DFT results

Au (Fm-3m), Cu on Au's site next to a vacancy of Au, in the lowest form on its migration path / RPBE (remark: a rival form or path lies close; the same calculation in PBEsol missed its lab check) / relaxation volume ΔV_rel: -13.0 Å³
monoclinic hafnia (P21/c), Mn_i, in the lowest-lying minimum on its diffusion path / r2SCAN meta-GGA (remark: not checked against measurements) / defect relaxation volume in charge state +2 at EF = E_VBM: 6.7 Å³ / V_rel (q = +2, EF = CBM): 8.5 Å³
body-centered cubic molybdenum, W_Mo–V_Mo center, in the lowest-lying minimum on its diffusion path / RPBE (remark: a rival form or path lies close; the same calculation in PBEsol missed its lab check) / relaxation volume ΔV_rel: -5.3 Å³
cubic copper (Cu) (Fm-3m), Nb_Cu–V_Cu center, in the lowest-lying minimum on its diffusion path / RPBE (remark: a rival form or path lies close; the same calculation in PBEsol missed its lab check) / relaxation volume ΔV_rel: 2.4 Å³
wurtzite AlN (P63mc), B on Al's site, in its lowest form at each charge / r2SCAN meta-GGA (remark: not checked against measurements) / Ω_rel at q = 0: -10.0 Å³ / strain derivative of the formation energy in charge state 0 under tensile biaxial strain in the (001) plane: 205 meV/% / dE_f/dε (uniaxial stress ∥ [100], tensile ε > 0, q = 0): 73 meV/%
face-centered cubic platinum, Re_Pt / RPBE (remark: the same calculation in PBEsol missed its lab check) / relaxation volume ΔV_rel: -1.4 Å³ / strain derivative of the formation energy under tensile biaxial strain in the (111) plane: 15 meV/% / dE_f/dε (uniaxial stress ∥ [100], tensile ε > 0): 3 meV/%
bixbyite indium(III) oxide, vanadium incorporated on the In sublattice, minimum-energy configuration at every charge state / HSE06 hybrid DFT (remark: not checked against measurements) / defect relaxation volume in charge state +2 at EF = E_VBM: -5.7 Å³ / V_rel (q = +2, EF = CBM): 6.2 Å³ / minimum dE_f/dε over defect orientations for biaxial tensile strain in the (001) plane, q = +2, EF at the VBM: 36 meV/% / maximum dE_f/dε over defect orientations for biaxial tensile strain in the (001) plane, q = +2, EF at the VBM: 80 meV/% / lowest slope of formation energy vs. tensile strain among defect orientations, uniaxial stress along [110], charge +2, Fermi level at the valence band maximum: -16 meV/% / maximum strain derivative of the defect formation energy over orientations, uniaxial tension along [110], charge state +2, Fermi level at the VBM: 40 meV/%
α-germanium, H_i–H_i center, minimum-energy configuration at every charge state / HSE06 hybrid DFT / Ω_rel at q = 0: 6.2 Å³ / lower bound over defect orientations of the formation energy change per unit tensile biaxial strain in the (001) plane, defect charge 0: -39 meV/% / maximum dE_f/dε over defect orientations for biaxial tensile strain in the (001) plane, charge state 0: -35 meV/% / strain sensitivity of the defect formation energy under [110] uniaxial tensile stress, signed minimum over orientations (q = 0): -19 meV/% / strain sensitivity of the defect formation energy under [110] uniaxial tensile stress, signed maximum over orientations (q = 0): -17 meV/%
α-beryllia, V_Be–V_O center, minimum-energy configuration at every charge state / r2SCAN meta-GGA (remark: not checked against measurements) / Ω_rel at q = 0: 4.9 Å³ / strain derivative of the formation energy in charge state 0 under tensile biaxial strain in the (001) plane: -118 meV/% / strain sensitivity of the defect formation energy under [100] uniaxial tensile stress, signed minimum over orientations (q = 0): -67 meV/% / strain sensitivity of the defect formation energy under [100] uniaxial tensile stress, signed maximum over orientations (q = 0): -33 meV/%
A-lanthana, Sr_La, minimum-energy configuration at every charge state / r2SCAN meta-GGA (remark: not checked against measurements) / defect relaxation volume in charge state -1 at EF = E_VBM: 1.5 Å³ / V_rel (q = -1, EF = CBM): 1.2 Å³ / ∂E^f/∂ε_biax, (001) plane, tensile ε > 0, q = -1, EF = VBM: -62 meV/% / strain derivative of the defect formation energy under uniaxial tension along [100], charge state -1, Fermi level at the VBM: -12 meV/%
cubic carbon (C) (Fd-3m), Co_i, in the lowest-lying minimum on its diffusion path / HSE06 hybrid DFT (remark: a rival form or path lies close; the same calculation in r2SCAN missed its lab check) / Ω_rel at q = 0: 15.8 Å³
β-silicon nitride, Si_N, minimum-energy configuration at every charge state / DD-r2SCAN (remark: not checked against measurements) / defect relaxation volume in charge state -1 at EF = E_VBM: 12.0 Å³ / V_rel (q = -1, EF = CBM): 9.7 Å³ / ∂E^f/∂ε_biax, (001) plane, tensile ε > 0, q = -1, EF = VBM: -268 meV/% / lowest slope of formation energy vs. tensile strain among defect orientations, uniaxial stress along [100], charge -1, Fermi level at the valence band maximum: -234 meV/% / maximum strain derivative of the defect formation energy over orientations, uniaxial tension along [100], charge state -1, Fermi level at the VBM: 118 meV/%
rutile GeO2 (P42/mnm), Al on Ge's site, in its lowest form at each charge / HSE06 hybrid DFT (remark: not checked against measurements) / Ω_rel at q = 0: 0.7 Å³
3C-SiC (F-43m), vacancy of C next to a vacancy of C, in its lowest form at each charge / DD-r2SCAN (remark: not checked against measurements) / defect relaxation volume in charge state +1 at EF = E_VBM: -2.8 Å³ / V_rel (q = +1, EF = CBM): -3.1 Å³ / minimum dE_f/dε over defect orientations for biaxial tensile strain in the (001) plane, q = +1, EF at the VBM: 27 meV/% / maximum dE_f/dε over defect orientations for biaxial tensile strain in the (001) plane, q = +1, EF at the VBM: 70 meV/% / lowest slope of formation energy vs. tensile strain among defect orientations, uniaxial stress along [110], charge +1, Fermi level at the valence band maximum: -99 meV/% / maximum strain derivative of the defect formation energy over orientations, uniaxial tension along [110], charge state +1, Fermi level at the VBM: 173 meV/%
alpha-Al2O3 (R-3c), interstitial K, in the lowest form on its migration path / HSE06 hybrid DFT (remark: a rival form or path lies close; not checked against measurements) / defect relaxation volume in charge state +1 at EF = E_VBM: 25.0 Å³ / V_rel (q = +1, EF = CBM): 33.2 Å³
CsCl-type ruthenium aluminide, Fe_Ru / RPBE (remark: not checked against measurements) / relaxation volume ΔV_rel: -0.5 Å³ / site-projected magnetic moment at the solute, μ_solute: 2.4 μB / ΔM_tot (defective minus pristine cell): 2.2 μB / strain derivative of the formation energy under tensile biaxial strain in the (001) plane: 6 meV/% / dE_f/dε (uniaxial stress ∥ [100], tensile ε > 0): 2 meV/%
alpha-quartz silicon dioxide (P3221), B_Si–V_O center, minimum-energy configuration at every charge state / DD-r2SCAN (remark: the pair may not be bound; not checked against measurements) / defect relaxation volume in charge state -1 at EF = E_VBM: -23.2 Å³ / V_rel (q = -1, EF = CBM): -43.9 Å³ / ∂E^f/∂ε_biax, (001) plane, tensile ε > 0, q = -1, EF = VBM: 77 meV/% / lowest slope of formation energy vs. tensile strain among defect orientations, uniaxial stress along [100], charge -1, Fermi level at the valence band maximum: 5 meV/% / maximum strain derivative of the defect formation energy over orientations, uniaxial tension along [100], charge state -1, Fermi level at the VBM: 71 meV/%
cubic gallium(III) arsenide (GaAs) (F-43m), Tl substituting for Ga at an intrinsic stacking fault (ISF) on (111), charge state 0 / r2SCAN (VASP) / relaxation volume far from the fault: 13.1 Å³
anatase titania, Cu_i, in the lowest-lying minimum on its diffusion path / HSE06 hybrid DFT (remark: not checked against measurements) / defect relaxation volume in charge state +2 at EF = E_VBM: 7.6 Å³ / V_rel (q = +2, EF = CBM): 7.2 Å³
diamond cubic silicon, Te_Si–F_i center, minimum-energy configuration at every charge state / HSE06 hybrid DFT / defect relaxation volume in charge state +1 at EF = E_VBM: 21.5 Å³ / V_rel (q = +1, EF = CBM): 18.7 Å³ / ∂E^f/∂ε_biax, (001) plane, tensile ε > 0, q = +1, EF = VBM: -166 meV/% / lowest slope of formation energy vs. tensile strain among defect orientations, uniaxial stress along [110], charge +1, Fermi level at the valence band maximum: -81 meV/% / maximum strain derivative of the defect formation energy over orientations, uniaxial tension along [110], charge state +1, Fermi level at the VBM: -74 meV/%
alpha-tungsten, Y_W / RPBE (remark: the same calculation in PBEsol missed its lab check) / relaxation volume ΔV_rel: 7.2 Å³ / strain derivative of the formation energy under tensile biaxial strain in the (110) plane: -156 meV/% / dE_f/dε (uniaxial stress ∥ [100], tensile ε > 0): -59 meV/%
cubic cobalt disilicide (CoSi2) (Fm-3m), F_i / r2SCAN meta-GGA / Ω_rel (supercell size: 192 sites): 14.7 Å³ / shortest defect–Si distance: 1.79 Å / Bader charge of the F defect atom: -0.97 e
wurtzite gallium(III) nitride, Re_Ga, minimum-energy configuration at every charge state / DD-r2SCAN (remark: not checked against measurements) / defect relaxation volume in charge state +2 at EF = E_VBM: 5.5 Å³ / V_rel (q = +2, EF = CBM): 17.6 Å³ / ∂E^f/∂ε_biax, (001) plane, tensile ε > 0, q = +2, EF = VBM: -191 meV/% / strain derivative of the defect formation energy under uniaxial tension along [100], charge state +2, Fermi level at the VBM: -64 meV/%
cubic rhodium metal (Rh) (Fm-3m), Zn_Rh / RPBE (remark: the same calculation in PBEsol missed its lab check) / relaxation volume ΔV_rel: 0.2 Å³ / strain derivative of the formation energy under tensile biaxial strain in the (111) plane: -4 meV/% / dE_f/dε (uniaxial stress ∥ [100], tensile ε > 0): -1 meV/%